1. a-Ga-Zn-O (cation ratio Ga:Zn = 1:1), O atom (bonded to 2 Ga and 1 Zn; 2.50 Å from the defect) at an O vacancy holding one H (charge -1; as H on metal; the missing O was bonded to 1 Ga and 3 Zn; nearest metals Zn at 1.7 Å, Ga at 1.7 Å, Zn at 1.8 Å, Zn at 2.1 Å and Zn at 3.7 Å): r²SCAN (remark: not checked against measurements; a learned potential made the glass; it may ionize in a larger cell; metals trap two of the electrons; without the cell's charged background, about 0.2 eV higher per unit of positive charge; with the core hole its sign may differ) ΔEB(O 1s, initial state) with respect to the pristine-film O average -0.48 eV, initial-state contribution to the O 1s binding energy shift, referenced to the same atom with no defect present 0.03 eV